First-principles data

At the DFT (PBEsol) level, a LiAgSO4(100) slab (space group I-4, tetragonal) (12.7 Å film) shows an electron affinity of 3.89 eV.
According to HISS+SOC, a two-dimensional crystal of AsSe2 (space group C2/m, monoclinic) (3 layers) has an electron affinity of 3.93 eV.
According to hybrid DFT (HSE06), the (100) surface of ramsdellite TiO2 (space group Pnma) (18.8 Å film) has an electron affinity of 4.83 eV. Experiment gives TiO2 (phase not stated) an electron affinity of 4.2 eV (approximate, solar cell photoanode).
At the hybrid DFT (HSE06) level, an In2STe2(100) slab (space group Imm2, orthorhombic) (4.4 Å film) shows an electron affinity of 3.53 eV.
According to vdW-DF3-opt2, a NaICl2(10-10) slab (space group P6_3/mmc, hexagonal) (11.4 Å film) has an electron affinity of 4.76 eV.
At the r2SCAN+SOC level, a CaHSBr(11-20) slab (space group P6_3mc, hexagonal) (10.8 Å film) shows an electron affinity of 1.79 eV.
At the HISS+SOC level, a BaAgSbSe3(110) slab (space group P2_1/m, monoclinic) (11.3 Å film) shows an electron affinity of 3.02 eV.
According to PBEsol+D3, an ordered AgTe0.5S1.5(010) slab (space group Cc, monoclinic) (11.4 Å film) has an electron affinity of 3.66 eV.
According to hybrid DFT (HSE06), the (11-20) surface of CsNa5Bi2 (space group P3m1) (13.6 Å film) has an electron affinity of 3.00 eV.
At the r2SCAN+D3(BJ) level, a Ga2AlNP2(100) slab (space group I-4m2, tetragonal) (5.5 Å film) shows an electron affinity of 4.64 eV.
According to MVS, a two-dimensional crystal of HfSn4S9Se has an electron affinity of 5.46 eV.
At the vdW-DF-C09 level, the (100) facet of potassium strontium bromide (KSrBr3) (space group Cmcm, orthorhombic) (8.8 Å film) shows an electron affinity of 2.30 eV.
At the r2SCAN+D4 level, the (001) surface of LaCuO3 (space group P21/c) (12.5 Å film) shows an electron affinity of 3.68 eV.
According to DFT (PBEsol), a two-dimensional crystal of sodium palladium chloride (Na2PdCl6) (space group R-3, rhombohedral) (3 layers) has an electron affinity of 5.96 eV.
At the rMS-RPBEl level, a sheet of CuF3 shows an electron affinity of 8.04 eV.
At the hybrid DFT (HSE06) level, the (100) facet of avogadrite (KBF4) (space group Pnma, orthorhombic) (13.0 Å film) shows an electron affinity of 0.52 eV.